Relaxed structures from a DFT study of the reaction N2H4 → NHNH2* + H* (dissociative adsorption) on bare α-quartz SiO2(0001), closed by siloxane bridges

They can include metastable forms, forms that only their symmetry keeps from distorting, and reference structures, such as a clean host or a free molecule. Many lattices were held, and may come from another functional. Learned potentials proposed many of the starting structures, and made any amorphous part.

A slab (18 H, 2 N, 77 O and 35 Si atoms), relaxed in r2SCAN+rVV10 with the first 56 atoms held:
132
Lattice="12.8783 0 0 -6.4392 11.153 0 0 0 25" pbc="T T F"
O 4.898 0.035 6
H 0.004 0.703 6.009
O 0.299 1.628 6
H 8.283 2.296 6.009
O 8.578 3.221 6
H 3.683 3.89 6.009
O 3.978 4.815 6
H -0.916 5.483 6.009
O -0.621 6.408 6
H 7.363 7.076 6.009
O 7.658 8.001 6
H 2.764 8.669 6.009
O 3.058 9.595 6
H -1.836 10.263 6.009
H 6.634 0.006 6.192
H 2.035 1.599 6.192
H 10.314 3.192 6.192
H 5.714 4.786 6.192
H 1.115 6.379 6.192
H -3.484 7.972 6.192
H 4.794 9.565 6.192
O 7.541 0.274 6.441
O 2.942 1.867 6.441
O -1.658 3.46 6.441
O 6.621 5.053 6.441
O 2.022 6.647 6.441
O -2.578 8.24 6.441
O 5.701 9.833 6.441
Si 4.106 0.968 7.098
Si -0.493 2.562 7.098
Si 7.786 4.155 7.098
Si 3.187 5.748 7.098
Si -1.413 7.341 7.098
Si 6.866 8.935 7.098
Si 2.267 10.528 7.098
O 9.677 0.513 7.697
O 5.077 2.107 7.697
O 0.478 3.7 7.697
O 8.757 5.293 7.697
O 4.157 6.887 7.697
O -0.442 8.48 7.697
O -5.042 10.073 7.697
O -0.869 1.538 8.291
O 7.41 3.131 8.291
O 2.81 4.724 8.291
O -1.789 6.317 8.291
O 6.49 7.911 8.291
O 1.891 9.504 8.291
O -2.709 11.097 8.291
Si 10.744 0.739 8.89
Si 6.144 2.333 8.89
Si 1.545 3.926 8.89
Si -3.054 5.519 8.89
Si 5.225 7.113 8.89
Si 0.625 8.706 8.89
Si -3.974 10.299 8.89
O 10.179 4.048 9.413
O 4.717 10.438 9.444
O 6.546 0.88 9.453
O 1.945 2.472 9.465
O 5.64 5.664 9.459
O 0.994 7.25 9.479
O -3.546 8.86 9.466
O 10.152 1.573 10.138
O 5.541 3.164 10.128
O 0.976 4.752 10.142
O -3.63 6.361 10.135
O 4.629 7.945 10.131
O 0.058 9.551 10.141
O -4.579 11.136 10.136
Si 1.885 1.478 10.724
Si 10.269 3.089 10.704
Si 5.569 4.664 10.714
Si 0.944 6.249 10.741
Si -3.616 7.858 10.723
Si 4.633 9.448 10.708
Si 0.05 11.052 10.725
H -0.463 2.92 11.356
O -1.265 3.447 11.49
O 7.737 0.289 11.68
O 0.567 1.653 11.688
O 3.122 1.81 11.702
O 4.266 4.788 11.675
O 6.838 4.969 11.667
O -0.348 6.282 11.717
O 2.205 6.611 11.689
O 7.949 7.987 11.666
O -2.361 8.184 11.691
O 3.325 9.567 11.66
O 5.887 9.795 11.667
O -1.257 11.146 11.685
O 9.102 3.314 11.799
Si 7.883 0.356 13.296
Si 0.506 1.48 13.332
Si 3.267 1.9 13.316
Si 4.243 4.622 13.297
Si 6.993 5.059 13.281
Si -0.392 6.126 13.34
Si 2.336 6.691 13.305
Si 7.913 7.81 13.289
Si -2.231 8.259 13.31
Si 3.292 9.412 13.285
Si 6.028 9.883 13.281
Si -1.283 10.987 13.311
Si 8.978 3.052 13.394
O 8.957 1.47 13.705
O 4.294 3.064 13.702
O 7.992 6.252 13.672
O 3.359 7.861 13.7
O -1.209 9.431 13.714
O -5.825 11.058 13.651
O 7.56 3.67 13.849
O -0.275 4.615 13.848
O 1.95 10.078 13.841
O 3.806 0.492 13.875
O 6.426 0.612 13.938
O 2.906 5.291 13.87
O 5.541 5.337 13.929
O -1.725 6.84 13.877
O 0.883 6.937 13.943
O 6.572 8.48 13.851
O -3.688 8.554 13.935
O 4.576 10.158 13.921
O -0.807 2.085 13.984
O 1.814 2.197 13.955
O 10.109 3.759 14.284
Si -1.211 3.539 14.618
N -0.95 3.671 16.272
H 0.93 2.966 16.471
H 0.803 4.599 16.531
N 0.364 3.732 16.827
H -1.65 3.519 16.979

A slab (18 H, 2 N, 77 O and 35 Si atoms), relaxed in r2SCAN+rVV10 with the first 56 atoms held:
132
Lattice="12.8783 0 0 -6.4392 11.153 0 0 0 25" pbc="T T F"
O 4.898 0.035 6
H 0.004 0.703 6.009
O 0.299 1.628 6
H 8.283 2.296 6.009
O 8.578 3.221 6
H 3.683 3.89 6.009
O 3.978 4.815 6
H -0.916 5.483 6.009
O -0.621 6.408 6
H 7.363 7.076 6.009
O 7.658 8.001 6
H 2.764 8.669 6.009
O 3.058 9.595 6
H -1.836 10.263 6.009
H 6.634 0.006 6.192
H 2.035 1.599 6.192
H 10.314 3.192 6.192
H 5.714 4.786 6.192
H 1.115 6.379 6.192
H -3.484 7.972 6.192
H 4.794 9.565 6.192
O 7.541 0.274 6.441
O 2.942 1.867 6.441
O -1.658 3.46 6.441
O 6.621 5.053 6.441
O 2.022 6.647 6.441
O -2.578 8.24 6.441
O 5.701 9.833 6.441
Si 4.106 0.968 7.098
Si -0.493 2.562 7.098
Si 7.786 4.155 7.098
Si 3.187 5.748 7.098
Si -1.413 7.341 7.098
Si 6.866 8.935 7.098
Si 2.267 10.528 7.098
O 9.677 0.513 7.697
O 5.077 2.107 7.697
O 0.478 3.7 7.697
O 8.757 5.293 7.697
O 4.157 6.887 7.697
O -0.442 8.48 7.697
O -5.042 10.073 7.697
O -0.869 1.538 8.291
O 7.41 3.131 8.291
O 2.81 4.724 8.291
O -1.789 6.317 8.291
O 6.49 7.911 8.291
O 1.891 9.504 8.291
O -2.709 11.097 8.291
Si 10.744 0.739 8.89
Si 6.144 2.333 8.89
Si 1.545 3.926 8.89
Si -3.054 5.519 8.89
Si 5.225 7.113 8.89
Si 0.625 8.706 8.89
Si -3.974 10.299 8.89
O 10.196 4.05 9.409
O 4.716 10.437 9.444
O 6.548 0.881 9.451
O 1.942 2.471 9.464
O 5.641 5.664 9.455
O 0.978 7.247 9.487
O -3.543 8.86 9.467
O 10.149 1.572 10.134
O 5.545 3.166 10.13
O 0.973 4.75 10.143
O -3.629 6.36 10.136
O 4.625 7.944 10.13
O 0.06 9.553 10.14
O -4.581 11.134 10.136
Si 1.882 1.477 10.723
Si 10.258 3.088 10.7
Si 5.569 4.667 10.714
Si 0.934 6.245 10.748
Si -3.613 7.857 10.723
Si 4.63 9.447 10.707
Si 0.052 11.054 10.724
H -0.48 2.926 11.357
O -1.289 3.432 11.519
O 5.185 0 11.683
O 7.74 0.292 11.678
O 0.56 1.647 11.685
O 3.119 1.81 11.698
O 4.264 4.796 11.671
O 6.834 4.983 11.668
O -0.355 6.255 11.733
O 2.193 6.621 11.691
O 7.952 7.987 11.667
O -2.357 8.183 11.693
O 3.326 9.571 11.661
O 5.888 9.789 11.664
O 9.067 3.311 11.767
Si 7.888 0.371 13.294
Si 0.511 1.464 13.329
Si 3.262 1.908 13.314
Si 4.239 4.63 13.294
Si 6.99 5.067 13.282
Si 2.328 6.698 13.308
Si 7.915 7.811 13.288
Si -2.231 8.272 13.311
Si 3.293 9.42 13.287
Si 6.031 9.876 13.276
Si -1.281 11 13.309
Si 8.978 3.069 13.369
Si -0.402 6.126 13.359
O -5.809 11.042 13.642
O 8.963 1.488 13.695
O 4.291 3.072 13.694
O 7.995 6.255 13.676
O 3.349 7.869 13.704
O -1.209 9.443 13.713
O 7.564 3.68 13.846
O 6.569 8.472 13.85
O 1.957 10.096 13.846
O 3.808 0.502 13.874
O 6.429 0.625 13.935
O 1.807 2.201 13.944
O -0.3 4.635 13.919
O 2.902 5.298 13.865
O 5.537 5.344 13.929
O -1.729 6.856 13.892
O 0.875 6.943 13.947
O -3.69 8.564 13.934
O 4.582 10.159 13.92
O -0.821 2.035 13.988
O 10.135 3.794 14.2
Si -1.207 3.486 14.61
N -0.936 3.486 16.267
H -1.986 5.114 16.835
H -0.356 5.334 16.769
H -0.895 2.667 16.852
N -1.088 4.681 17.033

A slab (18 H, 2 N, 77 O and 35 Si atoms), relaxed in r2SCAN+rVV10 with the first 56 atoms held:
132
Lattice="12.8783 0 0 -6.4392 11.153 0 0 0 25" pbc="T T F"
O 4.898 0.035 6
H 0.004 0.703 6.009
O 0.299 1.628 6
H 8.283 2.296 6.009
O 8.578 3.221 6
H 3.683 3.89 6.009
O 3.978 4.815 6
H -0.916 5.483 6.009
O -0.621 6.408 6
H 7.363 7.076 6.009
O 7.658 8.001 6
H 2.764 8.669 6.009
O 3.058 9.595 6
H -1.836 10.263 6.009
H 6.634 0.006 6.192
H 2.035 1.599 6.192
H 10.314 3.192 6.192
H 5.714 4.786 6.192
H 1.115 6.379 6.192
H -3.484 7.972 6.192
H 4.794 9.565 6.192
O 7.541 0.274 6.441
O 2.942 1.867 6.441
O -1.658 3.46 6.441
O 6.621 5.053 6.441
O 2.022 6.647 6.441
O -2.578 8.24 6.441
O 5.701 9.833 6.441
Si 4.106 0.968 7.098
Si -0.493 2.562 7.098
Si 7.786 4.155 7.098
Si 3.187 5.748 7.098
Si -1.413 7.341 7.098
Si 6.866 8.935 7.098
Si 2.267 10.528 7.098
O 9.677 0.513 7.697
O 5.077 2.107 7.697
O 0.478 3.7 7.697
O 8.757 5.293 7.697
O 4.157 6.887 7.697
O -0.442 8.48 7.697
O -5.042 10.073 7.697
O -0.869 1.538 8.291
O 7.41 3.131 8.291
O 2.81 4.724 8.291
O -1.789 6.317 8.291
O 6.49 7.911 8.291
O 1.891 9.504 8.291
O -2.709 11.097 8.291
Si 10.744 0.739 8.89
Si 6.144 2.333 8.89
Si 1.545 3.926 8.89
Si -3.054 5.519 8.89
Si 5.225 7.113 8.89
Si 0.625 8.706 8.89
Si -3.974 10.299 8.89
O 6.535 0.87 9.441
O 10.24 4.063 9.434
O 1.009 7.245 9.447
O -3.548 8.84 9.416
O 1.929 2.465 9.451
O 5.659 5.683 9.502
O 4.684 10.434 9.451
O 10.157 1.57 10.135
O 5.583 3.18 10.141
O 0.959 4.757 10.141
O -3.648 6.347 10.135
O 4.617 7.952 10.125
O 0.013 9.529 10.129
O -4.57 11.121 10.139
Si 1.842 1.474 10.713
Si 10.133 3.077 10.695
Si 0.92 6.262 10.714
Si -3.658 7.862 10.684
Si 4.602 9.446 10.715
Si 0.002 11.033 10.701
Si 5.561 4.676 10.768
O 8.795 3.187 11.604
O 4.161 4.766 11.612
O 7.89 8.026 11.593
O 5.133 0.005 11.655
O 7.695 0.207 11.665
O 0.527 1.58 11.662
O 3.084 1.832 11.684
O -1.519 3.436 11.687
O -0.4 6.343 11.662
O 2.146 6.668 11.688
O -2.416 8.214 11.66
O 3.297 9.521 11.682
O 5.838 9.842 11.679
O 6.699 4.998 11.851
Si 8.733 3.001 13.218
Si 4.118 4.633 13.229
Si 7.853 7.813 13.211
Si 7.829 0.296 13.275
Si 0.478 1.434 13.287
Si 3.21 1.919 13.296
Si -1.421 3.505 13.302
Si -0.466 6.216 13.288
Si 2.254 6.691 13.302
Si -2.318 8.307 13.275
Si 3.25 9.371 13.305
Si 5.971 9.874 13.292
Si -1.341 11.006 13.28
Si 6.87 5.098 13.533
O 8.881 1.448 13.633
O 7.999 6.264 13.566
O 4.231 3.09 13.689
O -0.412 4.672 13.736
O -1.277 9.452 13.692
O -5.891 11.036 13.718
O 7.367 3.565 13.81
O 2.746 5.244 13.803
O -1.808 6.888 13.843
O 3.301 7.823 13.751
O 6.494 8.437 13.794
O 3.762 0.516 13.859
O 6.382 0.595 13.918
O -0.869 2.095 13.851
O 1.754 2.184 13.932
O 9.985 3.771 13.905
O 5.324 5.438 13.931
O 0.802 6.975 13.938
O -3.78 8.606 13.875
O 1.904 10.04 13.857
O 4.522 10.122 13.954
N 7.124 5.207 15.687
H 5.858 6.722 15.775
H 8.119 5.09 15.858
H 6.631 4.418 16.105
N 6.73 6.473 16.234
H 6.548 6.385 17.229

A slab (18 H, 2 N, 77 O and 35 Si atoms), relaxed in r2SCAN+rVV10 with the first 56 atoms held:
132
Lattice="12.8783 0 0 -6.4392 11.153 0 0 0 25" pbc="T T F"
O 4.898 0.035 6
H 0.004 0.703 6.009
O 0.299 1.628 6
H 8.283 2.296 6.009
O 8.578 3.221 6
H 3.683 3.89 6.009
O 3.978 4.815 6
H -0.916 5.483 6.009
O -0.621 6.408 6
H 7.363 7.076 6.009
O 7.658 8.001 6
H 2.764 8.669 6.009
O 3.058 9.595 6
H -1.836 10.263 6.009
H 6.634 0.006 6.192
H 2.035 1.599 6.192
H 10.314 3.192 6.192
H 5.714 4.786 6.192
H 1.115 6.379 6.192
H -3.484 7.972 6.192
H 4.794 9.565 6.192
O 7.541 0.274 6.441
O 2.942 1.867 6.441
O -1.658 3.46 6.441
O 6.621 5.053 6.441
O 2.022 6.647 6.441
O -2.578 8.24 6.441
O 5.701 9.833 6.441
Si 4.106 0.968 7.098
Si -0.493 2.562 7.098
Si 7.786 4.155 7.098
Si 3.187 5.748 7.098
Si -1.413 7.341 7.098
Si 6.866 8.935 7.098
Si 2.267 10.528 7.098
O 9.677 0.513 7.697
O 5.077 2.107 7.697
O 0.478 3.7 7.697
O 8.757 5.293 7.697
O 4.157 6.887 7.697
O -0.442 8.48 7.697
O -5.042 10.073 7.697
O -0.869 1.538 8.291
O 7.41 3.131 8.291
O 2.81 4.724 8.291
O -1.789 6.317 8.291
O 6.49 7.911 8.291
O 1.891 9.504 8.291
O -2.709 11.097 8.291
Si 10.744 0.739 8.89
Si 6.144 2.333 8.89
Si 1.545 3.926 8.89
Si -3.054 5.519 8.89
Si 5.225 7.113 8.89
Si 0.625 8.706 8.89
Si -3.974 10.299 8.89
O 6.546 0.873 9.442
O 10.241 4.063 9.439
O 4.66 10.415 9.407
O 1.948 2.474 9.456
O 5.665 5.687 9.514
O 1.011 7.249 9.458
O -3.571 8.848 9.453
O 10.179 1.561 10.146
O 5.592 3.183 10.144
O 0.951 4.757 10.136
O -3.656 6.36 10.13
O 4.605 7.942 10.121
O 0.009 9.532 10.125
O -4.576 11.135 10.129
Si 1.855 1.479 10.714
Si 10.146 3.072 10.696
Si 0.93 6.257 10.718
Si -3.672 7.864 10.724
Si 4.592 9.444 10.68
Si 0.016 11.034 10.699
Si 5.571 4.677 10.779
O 8.809 3.155 11.605
O 4.176 4.758 11.628
O 5.847 9.878 11.598
O 5.154 0.018 11.661
O 7.717 0.187 11.661
O 0.539 1.602 11.662
O 3.095 1.812 11.695
O -1.506 3.437 11.688
O -0.382 6.33 11.679
O 2.162 6.644 11.69
O 7.938 8.062 11.706
O -2.382 8.204 11.658
O 3.301 9.51 11.663
O 6.71 4.996 11.864
O 8.41 6.106 13.094
Si 8.748 2.933 13.214
Si 4.161 4.617 13.249
Si 5.995 9.866 13.201
Si 7.866 0.26 13.271
Si 0.496 1.42 13.282
Si 3.23 1.9 13.306
Si -1.411 3.484 13.302
Si -0.432 6.194 13.301
Si 2.29 6.668 13.304
Si -2.255 8.316 13.26
Si 3.279 9.349 13.285
Si -1.299 11.011 13.283
Si 7.922 7.762 13.357
O 8.951 1.387 13.619
Si 6.944 5.012 13.552
O 4.248 3.069 13.697
O 3.339 7.804 13.731
O 6.478 8.414 13.69
O -1.208 9.45 13.678
O -5.862 11.01 13.67
O -0.856 2.074 13.85
O 7.345 3.442 13.765
O -0.411 4.652 13.757
O 2.789 5.231 13.82
H 9.03 5.841 13.812
O 3.797 0.5 13.87
O 6.429 0.586 13.923
O 1.771 2.153 13.947
O 9.983 3.754 13.889
O 5.39 5.393 13.941
O -1.777 6.883 13.852
O 0.838 6.946 13.95
O -3.691 8.6 13.936
O 1.929 9.999 13.851
O 4.559 10.112 13.9
N 7.603 5.499 15.193
N 7.59 6.934 15.303
H 6.682 7.294 15.596
H 7.115 5.088 15.985
H 8.294 7.245 15.971

A slab (18 H, 2 N, 77 O and 35 Si atoms), relaxed in r2SCAN+rVV10 with the first 56 atoms held:
132
Lattice="12.8783 0 0 -6.4392 11.153 0 0 0 25" pbc="T T F"
O 4.898 0.035 6
H 0.004 0.703 6.009
O 0.299 1.628 6
H 8.283 2.296 6.009
O 8.578 3.221 6
H 3.683 3.89 6.009
O 3.978 4.815 6
H -0.916 5.483 6.009
O -0.621 6.408 6
H 7.363 7.076 6.009
O 7.658 8.001 6
H 2.764 8.669 6.009
O 3.058 9.595 6
H -1.836 10.263 6.009
H 6.634 0.006 6.192
H 2.035 1.599 6.192
H 10.314 3.192 6.192
H 5.714 4.786 6.192
H 1.115 6.379 6.192
H -3.484 7.972 6.192
H 4.794 9.565 6.192
O 7.541 0.274 6.441
O 2.942 1.867 6.441
O -1.658 3.46 6.441
O 6.621 5.053 6.441
O 2.022 6.647 6.441
O -2.578 8.24 6.441
O 5.701 9.833 6.441
Si 4.106 0.968 7.098
Si -0.493 2.562 7.098
Si 7.786 4.155 7.098
Si 3.187 5.748 7.098
Si -1.413 7.341 7.098
Si 6.866 8.935 7.098
Si 2.267 10.528 7.098
O 9.677 0.513 7.697
O 5.077 2.107 7.697
O 0.478 3.7 7.697
O 8.757 5.293 7.697
O 4.157 6.887 7.697
O -0.442 8.48 7.697
O -5.042 10.073 7.697
O -0.869 1.538 8.291
O 7.41 3.131 8.291
O 2.81 4.724 8.291
O -1.789 6.317 8.291
O 6.49 7.911 8.291
O 1.891 9.504 8.291
O -2.709 11.097 8.291
Si 10.744 0.739 8.89
Si 6.144 2.333 8.89
Si 1.545 3.926 8.89
Si -3.054 5.519 8.89
Si 5.225 7.113 8.89
Si 0.625 8.706 8.89
Si -3.974 10.299 8.89
O 1.933 2.46 9.434
O 10.204 4.056 9.45
O 5.643 5.656 9.431
O -3.601 8.834 9.44
O 4.733 10.431 9.409
O 6.531 0.879 9.457
O 1.067 7.282 9.512
O 10.146 1.558 10.14
O 5.548 3.165 10.131
O 0.999 4.777 10.146
O -3.642 6.349 10.141
O 4.629 7.938 10.135
O 0.011 9.548 10.12
O -4.583 11.122 10.131
Si 1.841 1.475 10.698
Si 10.117 3.064 10.712
Si 5.527 4.671 10.692
Si -3.688 7.855 10.711
Si 4.623 9.454 10.675
Si -0.001 11.038 10.716
Si 0.966 6.273 10.779
O 0.531 1.598 11.649
O 4.189 4.792 11.6
O -0.452 6.354 11.596
O 3.288 9.62 11.58
O 7.675 0.263 11.689
O 3.093 1.812 11.661
O 8.8 3.164 11.66
O -1.521 3.423 11.682
O 6.757 5.023 11.683
O 7.869 7.928 11.659
O -2.464 8.274 11.679
O 5.862 9.808 11.654
O -1.307 11.123 11.68
O 2.085 6.601 11.88
Si 4.123 4.609 13.214
Si -0.506 6.226 13.214
Si 3.254 9.411 13.192
Si 7.804 0.306 13.301
Si 0.497 1.448 13.274
Si 3.225 1.9 13.271
Si 8.752 3.019 13.286
Si -1.395 3.51 13.294
Si 6.857 5.092 13.297
Si 7.805 7.804 13.285
Si -2.359 8.287 13.295
Si 5.964 9.902 13.267
Si -1.359 10.965 13.303
O 4.273 3.056 13.63
Si 2.244 6.708 13.578
O 3.395 7.87 13.582
O 8.822 1.47 13.72
O -0.38 4.686 13.683
O 7.862 6.261 13.736
O -1.313 9.417 13.742
O -5.873 11.046 13.684
O 7.404 3.681 13.846
O 2.77 5.176 13.831
O -1.886 6.828 13.777
O 6.46 8.478 13.84
O 1.906 10.027 13.811
O 3.739 0.49 13.852
O -0.842 2.105 13.854
O 1.777 2.197 13.913
O 10.026 3.771 13.93
O 5.386 5.367 13.899
O 0.682 7.044 13.924
O -3.811 8.574 13.93
O 4.5 10.202 13.863
O 6.356 0.554 13.958
N 2.406 6.876 15.651
H 4.327 7.328 15.697
H 2.026 7.775 15.948
H 4.016 5.804 16.066
H 1.808 6.181 16.095
N 3.717 6.754 16.279

A slab (18 H, 2 N, 77 O and 35 Si atoms), relaxed in r2SCAN+rVV10 with the first 56 atoms held:
132
Lattice="12.8783 0 0 -6.4392 11.153 0 0 0 25" pbc="T T F"
O 4.898 0.035 6
H 0.004 0.703 6.009
O 0.299 1.628 6
H 8.283 2.296 6.009
O 8.578 3.221 6
H 3.683 3.89 6.009
O 3.978 4.815 6
H -0.916 5.483 6.009
O -0.621 6.408 6
H 7.363 7.076 6.009
O 7.658 8.001 6
H 2.764 8.669 6.009
O 3.058 9.595 6
H -1.836 10.263 6.009
H 6.634 0.006 6.192
H 2.035 1.599 6.192
H 10.314 3.192 6.192
H 5.714 4.786 6.192
H 1.115 6.379 6.192
H -3.484 7.972 6.192
H 4.794 9.565 6.192
O 7.541 0.274 6.441
O 2.942 1.867 6.441
O -1.658 3.46 6.441
O 6.621 5.053 6.441
O 2.022 6.647 6.441
O -2.578 8.24 6.441
O 5.701 9.833 6.441
Si 4.106 0.968 7.098
Si -0.493 2.562 7.098
Si 7.786 4.155 7.098
Si 3.187 5.748 7.098
Si -1.413 7.341 7.098
Si 6.866 8.935 7.098
Si 2.267 10.528 7.098
O 9.677 0.513 7.697
O 5.077 2.107 7.697
O 0.478 3.7 7.697
O 8.757 5.293 7.697
O 4.157 6.887 7.697
O -0.442 8.48 7.697
O -5.042 10.073 7.697
O -0.869 1.538 8.291
O 7.41 3.131 8.291
O 2.81 4.724 8.291
O -1.789 6.317 8.291
O 6.49 7.911 8.291
O 1.891 9.504 8.291
O -2.709 11.097 8.291
Si 10.744 0.739 8.89
Si 6.144 2.333 8.89
Si 1.545 3.926 8.89
Si -3.054 5.519 8.89
Si 5.225 7.113 8.89
Si 0.625 8.706 8.89
Si -3.974 10.299 8.89
O 6.546 0.876 9.447
O 1.94 2.468 9.45
O 10.229 4.064 9.448
O 1.018 7.248 9.45
O -3.554 8.844 9.434
O 4.7 10.436 9.449
O 5.63 5.663 9.465
O 10.157 1.572 10.136
O 5.552 3.167 10.132
O 0.955 4.757 10.136
O -3.648 6.353 10.133
O 4.629 7.947 10.132
O 0.033 9.537 10.135
O -4.566 11.127 10.136
Si 1.858 1.479 10.713
Si 10.14 3.076 10.711
Si 5.538 4.666 10.728
Si 0.936 6.26 10.714
Si -3.652 7.86 10.7
Si 4.616 9.448 10.713
Si 0.02 11.041 10.71
O 4.201 4.771 11.649
O 7.905 8.006 11.629
O 7.705 0.244 11.678
O 0.543 1.584 11.661
O 3.101 1.837 11.682
O 8.823 3.182 11.652
O -1.498 3.438 11.685
O 6.755 5.003 11.727
O -0.38 6.358 11.663
O 2.175 6.632 11.684
O -2.407 8.206 11.674
O 3.303 9.549 11.665
O 5.856 9.818 11.682
O -1.293 11.152 11.659
Si 7.831 0.318 13.293
Si 0.5 1.43 13.286
Si 3.227 1.916 13.297
Si 8.772 3.026 13.273
Si -1.379 3.506 13.299
Si 4.171 4.628 13.274
Si -0.426 6.215 13.288
Si 2.298 6.694 13.299
Si 7.868 7.815 13.251
Si -2.295 8.292 13.289
Si 3.263 9.395 13.289
Si 5.987 9.873 13.297
Si -1.334 10.997 13.284
Si 6.9 5.103 13.357
O 7.986 6.256 13.606
O 8.867 1.474 13.691
O 4.255 3.077 13.701
O -0.355 4.666 13.717
O 3.333 7.844 13.712
O -1.257 9.444 13.695
O -5.864 11.032 13.707
O 3.761 0.502 13.849
O -0.848 2.089 13.847
O 7.422 3.657 13.845
O 2.816 5.271 13.841
O 6.514 8.447 13.828
O 1.916 10.055 13.849
O 6.378 0.601 13.927
O 1.771 2.188 13.929
O 10.041 3.787 13.929
O 5.424 5.402 13.928
O -1.774 6.873 13.851
O 0.843 6.975 13.931
O -3.75 8.586 13.903
O 4.534 10.148 13.936
H 9.181 5.765 15.656
N 7.314 5.387 16.219
N 8.582 6.021 16.434
H 7.274 4.453 16.622
H 6.607 5.952 16.674
H 9.024 5.69 17.288

A slab (18 H, 2 N, 77 O and 35 Si atoms), relaxed in r2SCAN+rVV10 with the first 56 atoms held:
132
Lattice="12.8783 0 0 -6.4392 11.153 0 0 0 25" pbc="T T F"
O 4.898 0.035 6
H 0.004 0.703 6.009
O 0.299 1.628 6
H 8.283 2.296 6.009
O 8.578 3.221 6
H 3.683 3.89 6.009
O 3.978 4.815 6
H -0.916 5.483 6.009
O -0.621 6.408 6
H 7.363 7.076 6.009
O 7.658 8.001 6
H 2.764 8.669 6.009
O 3.058 9.595 6
H -1.836 10.263 6.009
H 6.634 0.006 6.192
H 2.035 1.599 6.192
H 10.314 3.192 6.192
H 5.714 4.786 6.192
H 1.115 6.379 6.192
H -3.484 7.972 6.192
H 4.794 9.565 6.192
O 7.541 0.274 6.441
O 2.942 1.867 6.441
O -1.658 3.46 6.441
O 6.621 5.053 6.441
O 2.022 6.647 6.441
O -2.578 8.24 6.441
O 5.701 9.833 6.441
Si 4.106 0.968 7.098
Si -0.493 2.562 7.098
Si 7.786 4.155 7.098
Si 3.187 5.748 7.098
Si -1.413 7.341 7.098
Si 6.866 8.935 7.098
Si 2.267 10.528 7.098
O 9.677 0.513 7.697
O 5.077 2.107 7.697
O 0.478 3.7 7.697
O 8.757 5.293 7.697
O 4.157 6.887 7.697
O -0.442 8.48 7.697
O -5.042 10.073 7.697
O -0.869 1.538 8.291
O 7.41 3.131 8.291
O 2.81 4.724 8.291
O -1.789 6.317 8.291
O 6.49 7.911 8.291
O 1.891 9.504 8.291
O -2.709 11.097 8.291
Si 10.744 0.739 8.89
Si 6.144 2.333 8.89
Si 1.545 3.926 8.89
Si -3.054 5.519 8.89
Si 5.225 7.113 8.89
Si 0.625 8.706 8.89
Si -3.974 10.299 8.89
O 10.232 4.064 9.444
O -3.567 8.844 9.444
O 6.538 0.875 9.45
O 1.94 2.47 9.454
O 5.629 5.662 9.461
O 1.019 7.25 9.452
O 4.699 10.437 9.455
O 10.156 1.572 10.135
O 5.57 3.171 10.14
O 0.955 4.759 10.136
O -3.644 6.351 10.136
O 4.63 7.947 10.133
O 0.027 9.536 10.133
O -4.566 11.13 10.136
Si 1.854 1.479 10.717
Si 10.141 3.077 10.708
Si 5.548 4.674 10.729
Si 0.935 6.261 10.716
Si -3.657 7.856 10.709
Si 4.616 9.447 10.718
Si 0.013 11.038 10.713
O 8.819 3.183 11.64
O 4.206 4.762 11.648
O 7.904 7.979 11.649
O 7.697 0.234 11.683
O 0.54 1.584 11.665
O 3.097 1.837 11.689
O -1.499 3.436 11.685
O 6.758 5.047 11.728
O -0.38 6.36 11.666
O 2.175 6.633 11.685
O -2.414 8.214 11.681
O 3.304 9.545 11.671
O 5.858 9.811 11.688
O -1.299 11.15 11.665
Si 7.828 0.314 13.297
Si 0.492 1.435 13.291
Si 3.22 1.913 13.303
Si 8.765 3.019 13.263
Si -1.391 3.507 13.302
Si 4.163 4.621 13.271
Si -0.43 6.213 13.291
Si 2.294 6.692 13.301
Si 7.863 7.805 13.271
Si -2.296 8.292 13.297
Si 3.259 9.392 13.297
Si 5.984 9.876 13.303
Si -1.337 10.998 13.29
Si 6.895 5.1 13.361
O 8.869 1.468 13.679
O 4.249 3.073 13.71
O -0.362 4.663 13.717
O 7.957 6.257 13.679
O 3.329 7.841 13.719
O -1.263 9.446 13.705
O -5.869 11.037 13.712
O 7.392 3.632 13.799
O 2.809 5.264 13.835
O 6.515 8.455 13.844
O 3.757 0.502 13.858
O 6.376 0.602 13.933
O -0.856 2.091 13.851
O 1.765 2.19 13.935
O 10.026 3.788 13.917
O 5.414 5.392 13.932
O -1.774 6.874 13.852
O 0.841 6.971 13.935
O -3.752 8.573 13.922
O 1.911 10.05 13.854
O 4.531 10.146 13.942
H 6.338 3.24 15.888
N 7.042 5.062 16.259
H 6.279 5.7 16.47
N 6.756 3.721 16.678
H 7.862 5.373 16.767
H 6.088 3.705 17.443
